Simulation summary

Within hybrid DFT (HSE06), a substitutional zirconium impurity at the aluminum site in alpha-Al2O3 (charge 0, spin 1/2, about C1 symmetry, nucleus: Al with 6 O at 1.84 to 1.97 Å, 3.57 Å from the atom with the most spin) (remark: the isotropic part lacks core polarization) is found to have a ²⁷Al principal hyperfine constant A_ii (smallest in magnitude) of 4.05 MHz, a principal ²⁷Al hyperfine coupling of second-largest magnitude of 4.14 MHz and a largest-magnitude principal value of the ²⁷Al hyperfine tensor of 5.82 MHz.